When NaMnPO4·3H2O in P3 is calculated with DFT-r2SCAN, the calculated least direct gap is 3.46 eV.
We ran DFT-PBE on BaMg(CO$_{3}$)$_{2}$ (barium magnesium carbonate) in R$\bar{3}$c and found that its calculated least direct gap is 4.56 eV.
When Ba$_{2}$YGaTe$_{5}$ in Cmc2$_{1}$ is calculated with DFT-PBE, the net magnetic moment is 0.00 μB per atom.
We ran DFT-r2SCAN on LuRuO$_{4}$ in Pca2$_{1}$ and found that its density is 8.11 g/cm³, its energy above competing phases is 62 meV/atom and its cohesive energy is 5.88 eV/atom.
We ran DFT-r2SCAN on defect pyrochlore PbTcO$_{3}$ and found that its net magnetic moment is 0.50 μB per atom.
We ran DFT-r2SCAN on HfTiN2 in R-3m and found that its net magnetic moment is 0.00 μB per atom.
When NiScF$_{6}$ in R$\bar{3}$ is calculated with r2SCAN+U, the net magnetic moment is 0.00 μB per atom.
We ran an optimally tuned hybrid (PBE-based) on calcite (calcium carbonate) and found that its calculated excess of the least direct gap over the band gap, by the optimally tuned hybrid is 0.26 eV, its tuned share of exact exchange at short range is 36.3 % and its spread of the Wannier function that it's tuned on is 1.56 Å².
We ran r2SCAN+rVV10 on LiAgPdI$_{6}$ in R3 and found that its formation energy is -0.45 eV per atom.
When WF$_{3}$ (tungsten trifluoride) in Pm$\bar{3}$m (transition: Néel) is calculated with r2SCAN+U+rVV10 fit to orders, mean field, the mean-field Néel temperature by the fit to orders is 445 K.
We ran DFT-HSE06 on LiPF$_{6}$ (lithium hexafluorophosphate) in R3 and found that its calculated band gap is 10.68 eV.
When TlWCl6 in I-4m2 is calculated with DFT-r2SCAN, the volume is 30.0 Å³ per atom.